Task: estimate the r²SCAN+U result for Fe4Ga3AlO12 (Pm).
Answer: theoretical electronic band gap 2.3 eV

Q: What does r2SCAN meta-GGA give for CsCr3S3 (P63/m, no. 176)?
A: The magnetic moment per atom is 0.0 μB per atom.